Computed values

When TaNi14Al (P4/mmm) is calculated with r²SCAN, the log moment slope with log volume is 1.04 and the hydrostatic bulk modulus is 218 GPa.
We ran r2SCAN+rVV10 on C<sub>13</sub>H<sub>18</sub>N<sub>2</sub>O<sub>3</sub> (No. 4) and found that its nearest neighbours (C–H) is 1.08 Å, its nearest neighbours (C–N) is 1.29 Å, its nearest neighbours (C–O) is 1.35 Å, its nearest neighbours (N–N) is 1.36 Å and its nearest neighbours (C–C) is 1.38 Å.
When CeCm4O10 (I4/mmm) is calculated with r²SCAN, the interband ε2 (0.5 eV) is 19, the interband ε2 (0.75 eV) is 5.7, the interband ε2 (1 eV) is 3.0, the interband ε2 (1.25 eV) is 1.8, the interband ε2 (1.5 eV) is 1.0 and the interband ε2 (2 eV) is 2.9.
We ran r²SCAN on ScMg<sub>2</sub>Ag (No. 63) and found that its field gradient Vzz (Sc) is 2.48 ×10²¹ V/m², its field gradient's asymmetry (Sc) is 0.75, its quadrupole coupling size (Sc) is 13.2 MHz, its highest NQR line (Sc) is 2.66 MHz, its field gradient Vzz (Mg) is -0.69 ×10²¹ V/m² and its field gradient's asymmetry (Mg) is 0.29.
We ran r²SCAN on Y<sub>2</sub>Pt<sub>3</sub>AgAl<sub>4</sub> (No. 115) and found that its plasma frequency is 4.70 eV, its rms Fermi velocity is 5.23 ×10⁵ m/s, its resistivity times mean free path is 12.5 ×10⁻¹⁶ Ω m², its lowest plasma frequency is 3.04 eV, its highest plasma frequency is 5.34 eV and its resistivity times mean free path along best axis is 9.77 ×10⁻¹⁶ Ω m².
When LaPtZnAl<sub>2</sub> (No. 129) is calculated with r²SCAN, the mean Bader charge (La) is 1.55 e, the mean Bader charge (Pt) is -3.23 e, the mean Bader charge (Zn) is -0.92 e and the mean Bader charge (Al) is 1.30 e.
When CaPd2SbH (Cmcm) is calculated with r²SCAN, the colour CIELAB (L*) is 64, the colour CIELAB (a*) is 1, the colour CIELAB (b*) is -1 and the colour CIELAB (C*) is 2.
We ran r2SCAN+rVV10 on PdPaF<sub>6</sub> (No. 2) and found that its nearest neighbours (Pa–F) is 2.12 Å and its nearest neighbours (Pd–F) is 2.18 Å.
When C<sub>2</sub>H<sub>2</sub>AgClN<sub>2</sub>S<sub>2</sub> (No. 19) is calculated with r2SCAN+rVV10, the shear modulus is 7.8 GPa, the Young's modulus is 20.8 GPa, the Poisson ratio is 0.34, the density is 2.90 g/cm³, the hydrostatic bulk modulus is 19.1 GPa and the universal anisotropy index is 7.7.
We ran r²SCAN on TiMoAs2 (P-3m1) and found that its electrons per atom (filled shells, As 4p) is 3.6 and its band centre from the Fermi level (filled shells, As 4p) is -3.98 eV.
We ran r2SCAN+U on Ni3Se4O10Cl2 (C2/m) and found that its nearest neighbours (Se–O) is 1.66 Å, its nearest neighbours (Ni–O) is 2.03 Å and its nearest neighbours (Ni–Cl) is 2.37 Å.
We ran r²SCAN on AuIn4 (Ccce) and found that its elastic constant (C11) is 69.5 GPa, its elastic constant (C12) is 43.9 GPa, its elastic constant (C13) is 43.7 GPa, its elastic constant (C22) is 71.7 GPa, its elastic constant (C23) is 40.3 GPa and its elastic constant (C33) is 67.9 GPa.
We ran r²SCAN on In<sub>2</sub>S<sub>3</sub> (No. 12) and found that its electron density of states mass is 0.14 m_e, its effective density of conduction states at 300 K is 1.3e+18 per cm³, its distance to the next conduction band is 1.46 eV, its hole mass is 1.2 m_e, its hole density of states mass is 4.9 m_e and its effective density of valence states at 300 K is 2.7e+20 per cm³.
When Rh<sub>3</sub>GaB (No. 194) is calculated with r²SCAN, the width of hyperbolic range is 0.00 eV and the mean interband ε2 from 800 to 2500 nm is 34.
When KNaMoO4 (P21/m) is calculated with r²SCAN, the nearest neighbours (Mo–O) is 1.76 Å, the nearest neighbours (Na–O) is 2.33 Å and the nearest neighbours (K–O) is 2.64 Å.
We ran r²SCAN on AgGaAl<sub>2</sub> (No. 166) and found that its shear modulus is 32.1 GPa, its Young's modulus is 85.8 GPa, its Poisson ratio is 0.34, its density is 5.80 g/cm³, its hydrostatic bulk modulus is 84.2 GPa and its universal anisotropy index is 1.8.
We ran r²SCAN on Zn2PaPuO8 (Cmmm) and found that its electron effective mass is 5.70 m_e.
When Li<sub>3</sub>Sc<sub>2</sub>NpSe<sub>6</sub> (No. 12) is calculated with HSE, the theoretical least direct gap is 1.62 eV.
When YbPtAs (No. 194) is calculated with r²SCAN, the mean Bader charge (Yb) is 1.61 e, the mean Bader charge (Pt) is -1.06 e and the mean Bader charge (As) is -0.55 e.
When RbBSe<sub>3</sub> (No. 14) is calculated with HSE, the theoretical band gap is 2.50 eV.
We ran r²SCAN on VW<sub>2</sub>Mo (No. 123) and found that its formation energy is -0.08 eV/atom.
When Ba(AsF<sub>6</sub>)F (No. 2) is calculated with GW (G0W0 from r2SCAN), the theoretical least direct gap is 8.96 eV, the quasiparticle weight at valence top is 0.80, the quasiparticle weight at conduction bottom is 0.87, the theoretical band gap with spin-orbit coupling is 8.95 eV and the theoretical least direct gap with spin-orbit coupling is 8.95 eV.
We ran r2SCAN+rVV10 on K<sub>2</sub>Pd<sub>3</sub>ThS<sub>6</sub> (No. 69) and found that its nearest neighbours (Pd–S) is 2.35 Å, its nearest neighbours (Th–S) is 2.80 Å and its nearest neighbours (K–S) is 3.19 Å.
We ran r²SCAN on Sc<sub>5</sub>Si<sub>2</sub>Te (No. 140) and found that its site moments (Si) is -0.04 μB.
When CuAuGa<sub>4</sub> (No. 123) is calculated with r²SCAN, the wavelength (dip in reflectance) is 570 nm and the reflectance (dip in reflectance) is 64 %.
We ran r²SCAN on Pd<sub>2</sub>Pt<sub>3</sub>Ag (No. 123) and found that its electrons per atom (filled shells, Pd 4d) is 9.2, its band centre from the Fermi level (filled shells, Pd 4d) is -2.81 eV, its electrons per atom (filled shells, Pt 5d) is 9.0, its band centre from the Fermi level (filled shells, Pt 5d) is -2.90 eV, its electrons per atom (filled shells, Ag 4d) is 9.8 and its band centre from the Fermi level (filled shells, Ag 4d) is -4.34 eV.
When Sr<sub>4</sub>Pt<sub>2</sub>Bi<sub>5</sub> (No. 10) is calculated with r2SCAN+rVV10, the width of hyperbolic range is 0.00 eV and the mean interband ε2 from 800 to 2500 nm is 30.
When RbNiRuCl<sub>6</sub> (No. 149) is calculated with r2SCAN+U+rVV10, the electron density of states mass is 13 m_e, the effective density of conduction states at 300 K is 1.2e+21 per cm³, the distance to the next conduction band of its spin is 1.35 eV, the hole mass is 13 m_e, the hole density of states mass is 10 m_e and the effective density of valence states at 300 K is 8.1e+20 per cm³.
We ran r²SCAN on CsC<sub>4</sub>O<sub>2</sub>N<sub>2</sub>H<sub>3</sub>S (No. 12) and found that its electron density of states mass is 7.5 m_e, its effective density of conduction states at 300 K is 5.2e+20 per cm³, its distance to the next conduction band is 0.09 eV, its hole mass is 3.0 m_e, its hole density of states mass is 3.3 m_e and its effective density of valence states at 300 K is 1.5e+20 per cm³.
We ran r2SCAN+rVV10 on C<sub>12</sub>H<sub>12</sub>FeO<sub>6</sub> (No. 14) and found that its mean Bader basin volume (Fe) is 9.0 Å³, its mean Bader basin volume (H) is 5.1 Å³, its mean Bader basin volume (C) is 10.2 Å³ and its mean Bader basin volume (O) is 15.0 Å³.
We ran r2SCAN+U on RbBa<sub>2</sub>Ni<sub>2</sub>F<sub>11</sub> (No. 139) and found that its electrons per atom (filled shells, Rb 4p) is 6.0, its band centre from the valence band top (filled shells, Rb 4p) is -7.61 eV, its electrons per atom (filled shells, Ba 5p) is 6.0, its band centre from the valence band top (filled shells, Ba 5p) is -9.60 eV, its electrons per atom (filled shells, Ni 3d) is 7.9 and its band centre from the valence band top (filled shells, Ni 3d) is -3.06 eV.
We ran r²SCAN on Sc<sub>2</sub>MoMn<sub>3</sub> (No. 12) and found that its mean Bader basin volume (Sc) is 11.9 Å³, its mean Bader basin volume (Mo) is 23.6 Å³ and its mean Bader basin volume (Mn) is 18.1 Å³.